Computed values

With DFT-r2SCAN, we obtain for CaP₂S₆ (C2/c) a mean Ca on-site force constant of 64 N/m, a mean P on-site force constant of 354 N/m and a mean S on-site force constant of 151 N/m.
With DFT-r2SCAN, we obtain for CdZnO₂ (Pna2₁) a mean Cd on-site force constant of 147 N/m, a mean Zn on-site force constant of 172 N/m and a mean O on-site force constant of 176 N/m.